RuCu$_2$Zn$_5$ (No. 139) was studied in r2SCAN meta-GGA, where its ρ equals 8.80 g/cm³, its formation energy with respect to competing phases equals 45 meV/atom, its cohesive energy of the solid equals 2.78 eV/atom and its DOS at E$_F$ equals 0.36 per eV per atom.